Computed values

crystal & space group & method & remark & result \\
\hline
La$_{2}$MgIr$_{3}$Ge$_{4}$ & P$\bar{4}$m2 & r2SCAN meta-GGA & metallic, and in good metals electrons carry most of the heat & bulk over shear modulus 2.84; longitudinal sound speed 4.38 km/s; transverse sound speed 2.15 km/s; mean sound speed 2.41 km/s; Debye temperature 267 K; minimum lattice thermal conductivity 0.67 W/(m K) \\
Rh$_{4}$Pt$_{2}$In$_{2}$B & I4/mmm & r2SCAN meta-GGA & metallic, and in good metals electrons carry most of the heat & bulk over shear modulus 2.77; longitudinal sound speed 4.95 km/s; transverse sound speed 2.44 km/s; mean sound speed 2.74 km/s; Debye temperature 334 K; minimum lattice thermal conductivity 0.92 W/(m K) \\
CuNiTeO$_{6}$ & P4$_{2}$nm & r2SCAN+U & - & nearest neighbours (Ni–O) 1.92 Å; nearest neighbours (Te–O) 1.92 Å; nearest neighbours (Cu–O) 1.96 Å \\
FeRuSb6 & C2/m & r2SCAN+rVV10 & - & net moment 0.00 μB per atom \\